Simulation summary

At the r2SCAN+rVV10 level, AlN:Y (16.7 cat%), layered hexagonal structure with the layers fixed flat (film constrained in plane to the (0001) net of the wurtzite phase, equibiaxial strain -3%, alloy modeled by one Al40Y8N48 SQS) shows an ECN(Al) of 3.4, a mean Al bond length of 1.833 Å, an ECN(Y) of 3.9, a mean Y bond length of 2.203 Å, an ECN(N) of 3.1 and a mean N bond length of 1.845 Å.
At the r2SCAN+rVV10 level, rock salt Al0.75Sc0.25N with Lu on 4.17% of the cation sites (stress-free, one quasi-random Al34Sc12Lu2N48 cell) shows an ECN(Al) of 5.8, a mean Al bond length of 2.067 Å, an ECN(Sc) of 5.9, a mean Sc bond length of 2.161 Å, an ECN(Lu) of 5.9 and a mean Lu bond length of 2.194 Å.
According to r2SCAN+rVV10, B3-type Al0.67Sc0.33N with Gd at 12.5% cation-site occupancy (fully relaxed, single Al26Sc16Gd6N48 SQS) has an ECN(Al) of 4.0, a mean Al bond length of 1.923 Å, an ECN(Sc) of 4.0, a mean Sc bond length of 2.086 Å, an ECN(Gd) of 4.0 and a mean Gd bond length of 2.246 Å.
According to r2SCAN+rVV10, ZrO2 (polar orthorhombic Pca2₁) doped with Al on 6.25% of the cation sublattice and charge-balanced by vacancies on 1.56% of O sites ((001) layer biaxially strained by -1%, one Zr30Al2O63 quasirandom cell, no configurational averaging) has an ECN(Al) of 5.0, a mean Al bond length of 1.899 Å, an ECN(Zr) of 6.6, a mean Zr bond length of 2.132 Å, an ECN(O) of 3.3 and a mean O bond length of 2.114 Å.
At the r2SCAN+rVV10 level, wurtzite AlN with Be on 4.17% of the cation sites and Sn on 4.17% of the cation sites (stress-free, one quasi-random Al44Be2Sn2N48 cell) shows an ECN(Al) of 4.0, a mean Al bond length of 1.889 Å, an ECN(Be) of 4.0, a mean Be bond length of 1.831 Å, an ECN(Sn) of 4.0 and a mean Sn bond length of 2.036 Å.
At the r2SCAN+rVV10 level, dual cation-doped m-HfO2 (P21/c) with Al on 12.5% and Ge on 6.25% of cation sites and charge-compensating vacancies on 3.12% of O sites (fully relaxed, single Hf26Al4Ge2O62 SQS) shows an ECN(Al) of 4.9, a mean Al bond length of 1.883 Å, an ECN(Hf) of 6.4, a mean Hf bond length of 2.109 Å, an ECN(Ge) of 5.1 and a mean Ge bond length of 1.871 Å.
According to r2SCAN+rVV10, tetragonal (P42/nmc) HfO2 with Al on 12.5% of the cation sites and compensating vacancies on 3.12% of the O sites, with the dopants clustered on neighbouring sites (unstrained Hf28Al4O62 supercell) (remark: the tetragonal cell is distorted, and is tetragonal only on average) has an ECN(Al) of 4.4, a mean Al bond length of 1.826 Å, an ECN(Hf) of 6.4, a mean Hf bond length of 2.121 Å, an ECN(O) of 3.1 and a mean O bond length of 2.075 Å.
At the r2SCAN+rVV10 level, AlN:B (16.7 cat%), layered hexagonal structure with the layers fixed flat (film constrained in plane to the (0001) net of the wurtzite phase, equibiaxial strain +2%, alloy modeled by one Al40B8N48 SQS) shows an ECN(Al) of 3.7, a mean Al bond length of 1.862 Å, an ECN(B) of 2.8, a mean B bond length of 1.497 Å, an ECN(N) of 2.9 and a mean N bond length of 1.728 Å.
According to r2SCAN+rVV10, layered hexagonal (held flat) AlN with Mg on 25% of the cation sites and Ta on 12.5% of the cation sites (clamped to the wurtzite phase's (0001) plane at +2% biaxial strain, one quasi-random Al30Mg12Ta6N48 cell) has an ECN(Al) of 4.0, a mean Al bond length of 1.897 Å, an ECN(Ta) of 4.4, a mean Ta bond length of 1.974 Å, an ECN(Mg) of 4.3 and a mean Mg bond length of 2.025 Å.
At the r2SCAN+rVV10 level, Zn-Zr co-doped wurtzite AlN with 16.7% Zn and 16.7% Zr on the cation sites ((0001) layer biaxially strained by +2%, one Al32Zn8Zr8N48 quasirandom cell, no configurational averaging) shows an ECN(Al) of 3.9, a mean Al bond length of 1.915 Å, an ECN(Zn) of 3.9, a mean Zn bond length of 2.056 Å, an ECN(Zr) of 4.0 and a mean Zr bond length of 2.081 Å.
At the r2SCAN+rVV10 level, layered hexagonal (held flat) AlN (clamped to the wurtzite phase's (0001) plane at -1% biaxial strain) shows an ECN(Al) of 3.3, a mean Al bond length of 1.794 Å, an ECN(N) of 3.3 and a mean N bond length of 1.794 Å.
At the r2SCAN+rVV10 level, La-doped wurtzite Al0.83Sc0.17N with La on 8.33% of cation sites (fully relaxed, single Al36Sc8La4N48 SQS) shows an ECN(Al) of 3.9, a mean Al bond length of 1.912 Å, an ECN(La) of 4.0, a mean La bond length of 2.312 Å, an ECN(Sc) of 3.9 and a mean Sc bond length of 2.081 Å.
At the r2SCAN+rVV10 level, Hf0.5Zr0.5O2 (polar orthorhombic Pca2₁) doped with Al on 6.25% of the cation sublattice and charge-balanced by vacancies on 1.56% of O sites (εxx = εyy = -3% referred to the polar phase's (001) plane, this phase's own lowest-energy orientation, one SQS realization, Hf15Zr15Al2O63) shows an ECN(Al) of 5.1, a mean Al bond length of 1.901 Å, an ECN(Hf) of 6.6, a mean Hf bond length of 2.118 Å, an ECN(Zr) of 6.5 and a mean Zr bond length of 2.126 Å.
According to r2SCAN+rVV10, In-La co-doped wurtzite AlN with 8.33% In and 8.33% La on the cation sites (fully relaxed, single Al40In4La4N48 SQS) has an ECN(Al) of 4.0, a mean Al bond length of 1.907 Å, an ECN(In) of 4.0, a mean In bond length of 2.133 Å, an ECN(La) of 4.0 and a mean La bond length of 2.310 Å.
According to r2SCAN+rVV10, zinc blende AlN with Be on 6.25% of the cation sites and compensating vacancies on 2.08% of the N sites (stress-free, one quasi-random Al45Be3N47 cell) has an ECN(Al) of 3.9, a mean Al bond length of 1.885 Å, an ECN(Be) of 3.3, a mean Be bond length of 1.740 Å, an ECN(N) of 3.9 and a mean N bond length of 1.875 Å.
According to r2SCAN+rVV10, Mg-Ti co-doped wurtzite AlN with 4.17% Mg and 4.17% Ti on the cation sites (fully relaxed, single Al44Mg2Ti2N48 SQS) has an ECN(Al) of 4.0, a mean Al bond length of 1.890 Å, an ECN(Mg) of 4.0, a mean Mg bond length of 2.036 Å, an ECN(Ti) of 4.0 and a mean Ti bond length of 1.919 Å.
According to r2SCAN+rVV10, wurtzite AlN with Ca on 8.33% of the cation sites and Ti on 8.33% of the cation sites ((0001) film at +2% biaxial strain, one quasi-random Al40Ca4Ti4N48 cell) has an ECN(Al) of 3.9, a mean Al bond length of 1.912 Å, an ECN(Ca) of 4.1, a mean Ca bond length of 2.265 Å, an ECN(Ti) of 4.0 and a mean Ti bond length of 1.952 Å.
According to r2SCAN+rVV10, cubic rocksalt (B1) AlN with 8.33% chromium substitution on the cation sublattice (fully relaxed, single Al44Cr4N48 SQS) (remark: an electronic state is unsure) has an ECN(Al) of 6.0, a mean Al bond length of 2.020 Å, an ECN(Cr) of 6.0, a mean Cr bond length of 2.055 Å, an ECN(N) of 6.0 and a mean N bond length of 2.023 Å.
According to r2SCAN+rVV10, P42/nmc tetragonal HfO2:(Al,F), Al on 6.25% of cation sites, F on 3.12% of anion sites (fully relaxed, single Hf30Al2O62F2 SQS) has an ECN(Al) of 4.4, a mean Al bond length of 1.843 Å, an ECN(Hf) of 6.5, a mean Hf bond length of 2.126 Å, an ECN(O) of 3.1 and a mean O bond length of 2.103 Å.
According to r2SCAN+rVV10, Yb-doped wurtzite AlN with Yb on 33.3% of cation sites (fully relaxed, single Al32Yb16N48 SQS) has an ECN(Al) of 3.9, a mean Al bond length of 1.918 Å, an ECN(Yb) of 4.0, a mean Yb bond length of 2.185 Å, an ECN(N) of 3.5 and a mean N bond length of 1.963 Å.
According to r2SCAN+rVV10, dual cation-doped m-ZrO2 (P21/c) with Al on 12.5% and Ge on 6.25% of cation sites and charge-compensating vacancies on 3.12% of O sites (fully relaxed, single Zr26Al4Ge2O62 SQS) has an ECN(Al) of 5.0, a mean Al bond length of 1.886 Å, an ECN(Zr) of 6.3, a mean Zr bond length of 2.122 Å, an ECN(Ge) of 4.9 and a mean Ge bond length of 1.861 Å.
According to r2SCAN+rVV10, Mg-Zr co-doped wurtzite AlN with 16.7% Mg and 16.7% Zr on the cation sites (fully relaxed, single Al32Mg8Zr8N48 SQS) has an ECN(Al) of 3.9, a mean Al bond length of 1.903 Å, an ECN(Mg) of 3.9, a mean Mg bond length of 2.063 Å, an ECN(Zr) of 4.0 and a mean Zr bond length of 2.063 Å.
According to r2SCAN+rVV10, B1-phase AlN with Ca occupying 16.7% and V occupying 8.33% of cation sites (fully relaxed, single Al36Ca8V4N48 SQS) has an ECN(Al) of 5.2, a mean Al bond length of 2.026 Å, an ECN(V) of 4.4, a mean V bond length of 1.916 Å, an ECN(Ca) of 5.8 and a mean Ca bond length of 2.286 Å.
According to r2SCAN+rVV10, wurtzite Al0.75Sc0.25N with Mg on 4.17% of the cation sites and Hf on 4.17% of the cation sites (stress-free, one quasi-random Al32Sc12Hf2Mg2N48 cell) has an ECN(Al) of 4.0, a mean Al bond length of 1.904 Å, an ECN(Hf) of 4.0, a mean Hf bond length of 2.038 Å, an ECN(Sc) of 4.0 and a mean Sc bond length of 2.079 Å.
According to r2SCAN+rVV10, wurtzite Al0.67Sc0.33N with La on 2.08% of the cation sites (stress-free, one quasi-random Al31Sc16LaN48 cell) has an ECN(Al) of 4.0, a mean Al bond length of 1.912 Å, an ECN(Sc) of 4.0, a mean Sc bond length of 2.079 Å, an ECN(La) of 3.8 and a mean La bond length of 2.311 Å.
According to r2SCAN+rVV10, B3-type Al0.75Sc0.25N with La at 4.17% cation-site occupancy (fully relaxed, single Al34Sc12La2N48 SQS) has an ECN(Al) of 4.0, a mean Al bond length of 1.913 Å, an ECN(Sc) of 4.0, a mean Sc bond length of 2.073 Å, an ECN(La) of 4.0 and a mean La bond length of 2.308 Å.
According to r2SCAN+rVV10, Mg-Ti co-doped wurtzite AlN with 16.7% Mg and 16.7% Ti on the cation sites (fully relaxed, single Al32Mg8Ti8N48 SQS) has an ECN(Al) of 3.9, a mean Al bond length of 1.894 Å, an ECN(Mg) of 3.9, a mean Mg bond length of 2.049 Å, an ECN(Ti) of 3.9 and a mean Ti bond length of 1.919 Å.
At the r2SCAN+rVV10 level, B1-phase AlN with Ca occupying 25% and Ta occupying 12.5% of cation sites (fully relaxed, single Al30Ca12Ta6N48 SQS) shows an ECN(Al) of 4.6, a mean Al bond length of 1.986 Å, an ECN(Ta) of 5.1, a mean Ta bond length of 2.063 Å, an ECN(Ca) of 5.5 and a mean Ca bond length of 2.378 Å.
According to r2SCAN+rVV10, Sc-doped wurtzite AlN with Sc on 25% of cation sites (fully relaxed, single Al36Sc12N48 SQS) has an ECN(Al) of 4.0, a mean Al bond length of 1.901 Å, an ECN(Sc) of 4.0, a mean Sc bond length of 2.072 Å, an ECN(N) of 3.8 and a mean N bond length of 1.930 Å.
At the r2SCAN+rVV10 level, Zn-Mo co-doped wurtzite AlN with 37.5% Zn and 12.5% Mo on the cation sites (fully relaxed, single Al24Zn18Mo6N48 SQS) (remark: only r2SCAN+rVV10 found the lowest electronic state; an electronic state is unsure) shows an ECN(Al) of 3.9, a mean Al bond length of 1.885 Å, an ECN(Zn) of 3.6, a mean Zn bond length of 2.008 Å, an ECN(Mo) of 3.8 and a mean Mo bond length of 1.873 Å.
At the r2SCAN+rVV10 level, wurtzite-type AlN containing Hf at 6.25% of cation sites and charge-balancing cation vacancies at 2.08% of cation sites ((0001) layer biaxially strained by -3%, one Al44Hf3N48 quasirandom cell, no configurational averaging) shows an ECN(Al) of 4.0, a mean Al bond length of 1.865 Å, an ECN(Hf) of 4.1, a mean Hf bond length of 2.024 Å, an ECN(N) of 3.9 and a mean N bond length of 1.871 Å.
At the r2SCAN+rVV10 level, wurtzite AlN with Mg on 8.33% of the cation sites and Hf on 8.33% of the cation sites ((0001) film at 0% biaxial strain, one quasi-random Al40Mg4Hf4N48 cell) shows an ECN(Al) of 4.0, a mean Al bond length of 1.896 Å, an ECN(Mg) of 4.0, a mean Mg bond length of 2.053 Å, an ECN(Hf) of 4.0 and a mean Hf bond length of 2.038 Å.